DFT results

At the DFT (PBEsol) level, Sc2Ag3 (space group I4/mmm, tetragonal) (at 10 GPa) shows a wavenumber of the lowest-lying optical phonon at the Brillouin zone centre (negative if imaginary) of 107.4 cm⁻¹.
At the DFT (PBEsol) level, chalcopyrite MgSiAs2 (space group I-42d) (+3.6% shear strain between [001] and [100]) shows a wavenumber of the lowest-lying optical phonon at the Brillouin zone centre (negative if imaginary) of 71.27 cm⁻¹.